formula	symmetry	case	theory	remark	result	observed
Li$_{2}$RbSbBr$_{6}$	R-3, no. 148	-1.6% biaxial strain in the (0001) plane	HSE06	-	unit-cell edge length a 6.851 Å; unit-cell edge length c 25.23 Å; density 3.403 g/cm3; average nearest-neighbour interatomic distance 2.798 Å; distance from lithium to the closest atom in its first coordination shell 2.712 Å; longest center-to-vertex distance in the Li coordination polyhedron 2.789 Å	-
PtCuPSe$_{2}$	Cmc2$_{1}$	-	PET-OMAD-S (machine-learned potential)	-	lowest q = 0 optical phonon frequency ν$_{opt}$ (minus sign if imaginary) 62.83 1/cm	-
PdAuZn	I4mm	-	PBEsol	-	elastic constant C$_{13}$ 161.4 GPa; elastic constant C$_{33}$ 169.7 GPa; elastic constant C$_{44}$ 72.79 GPa; direction-averaged ω$_{p}$ 6.983 eV; bare in-plane plasma frequency ω$_{p}$,ab 6.575 eV; ħω_p,c 7.735 eV	-
PtTeCl$_{2}$	P2$_{1}$/m	-	rev-vdW-DF2	doubtful: it relaxed to a cell whose proportions differ from the given one's by over 8%	CBM effective mass 0.45 m_0	-
chalcopyrite zinc silicon diphosphide	I$\bar{4}$2d	biaxially strained by -1% in the (100) plane	HSE06	-	calculated minimum direct band gap 1.905 eV	unstrained ZnSiP2 (chalcopyrite, I-42d): smallest direct gap 2.98 eV (A transition, pseudodirect material)
InGa$_{4}$Sb$_{5}$	R3m	-	PBE0	-	calculated minimum direct band gap 0.988 eV	-
GaAl$_{3}$As$_{3}$Sb	R3m	-	HSE06	-	calculated bandgap energy 1.28 eV	-
ZrTiBSe	P-6m2	-	PBEsol	-	calculated bandgap energy 0.00 eV	-
BaCaW$_{2}$O$_{8}$	I$\bar{4}$m2	-	HSE06	-	E$_{form}$ -2.61 eV per atom	-
ZrMo2O8	Pmn21	+1.6% biaxial strain in the (001) plane, other dimensions held	B1WC	-	calculated bandgap energy 4.63 eV	-
Ir$_{2}$CuZn$_{5}$	I4/mmm	-	r2SCAN	-	E$_{form}$ -0.22 eV per atom	-
Cs2Li4PSb	Pmm2	-	r2SCAN	-	lowest q = 0 optical phonon frequency ν$_{opt}$ (minus sign if imaginary) 27.18 1/cm	-
ScPt2In	I-4m2	-	BEEF-vdW	-	electronic density of states near the Fermi level (within about 0.2 eV) 0.371 states/eV per atom; average Fermi velocity 5.898 10⁵ m/s	-
Rh2PdSi2	P4/mbm	-	HSE06	-	electronic density of states near the Fermi level (within about 0.2 eV) 0.295 states/eV per atom	-
CeCoGe$_{3}$	I4mm	-0.5% axial strain in the [100] direction	r2SCAN+SOC	-	electronic density of states near the Fermi level (within about 0.2 eV) 1.200 states/eV per atom; E$_{strained}$ − E$_{unstrained}$ 0.221 meV per atom; longitudinal stress in uniaxial tension (+) or compression (−) -0.785 GPa	-
SrCa$_{2}$SSe$_{2}$	Immm	-	GW (G₀W₀@r2SCAN)	-	calculated bandgap energy 3.81 eV	-
Bi2Se2ICl	Cm	-	PET-MAD-S 1.6+D3(BJ) (machine-learned potential)	-	bulk modulus B$_{0}$ 18 GPa	-
Cd$_{2}$SPo	I$\bar{4}$2d	-	PET-MAD-S 1.6 (machine-learned potential)	-	bulk modulus B$_{0}$ 46 GPa	-
Au$_{2}$MgSiS$_{4}$	Pmn2$_{1}$	-	PBEsol	-	bulk modulus B$_{0}$ 39 GPa	-
Ni$_{5}$Ag	P4/mmm	-	MACE-MPA-0 (machine-learned potential)	-	bulk modulus B$_{0}$ 170 GPa	-
Y$_{2}$Ag$_{2}$SeS$_{3}$	Cm	-	r2SCAN0	doubtful: it includes the strain energy of another functional's geometry	ΔE$_{mix}$ vs. C2/m YAgS$_{2}$ and C2/m YAgSe$_{2}$ 5.821 meV per atom	-
Ba$_{2}$LiAgP$_{2}$	C2/m	-	SCAN0	doubtful: it includes the strain energy of another functional's geometry	ΔE$_{mix}$ vs. P63/mmc BaAgP and P63/mmc BaLiP -1.893 meV per atom	-
Sr$_{2}$CuO$_{4}$	I4/mmm	under 16 GPa	r2SCAN	without LO-TO splitting	highest phonon wavenumber at q = 0 (without LO–TO splitting) 695 1/cm	-
HfTaIr$_{4}$Zn$_{2}$	P4/mmm	-	PET-OMat-S (machine-learned potential)	without LO-TO splitting	highest phonon wavenumber at q = 0 (without LO–TO splitting) 200 1/cm	-
aluminium nitride (AlN)	-	+2.25% [0001]/[11$\bar{2}$0] shear strain	r2SCAN	-	static dielectric constant 8.2	unstrained AlN (wurtzite, P63mc): static permittivity 8.5 (approximate)
TiNbMoCu	F-43m	+1% biaxial strain in the (001) plane, other dimensions held	r2SCAN	without LO-TO splitting	highest phonon wavenumber at q = 0 (without LO–TO splitting) 230 1/cm	-
TiGeO4	I-4m2	-3.6% biaxial strain in the (110) plane	PBEsol	-	average volume per atom 10.7 Å^3/atom	-
Ag2MnInO4	C2/m	-	N12	-	total magnetic moment per atom 0.00 μB per atom	-
ZrNb$_{3}$S$_{8}$	P$\bar{3}$m1	-	rVV10	-	average volume per atom 20.6 Å^3/atom	-
KAuICl	R3m	-	DD-RSH-CAM	-	calculated minimum direct band gap 6.463 eV	-
ScHfZr$_{2}$	Cmmm	-	OFR2	doubtful: it includes the strain energy of another functional's geometry	E$_{form}$ 0.05 eV per atom	-
ScAgF4	P4/mmm	-	WC	doubtful	m$_{h}$* (harmonic average over directions) 4.198 m_0	-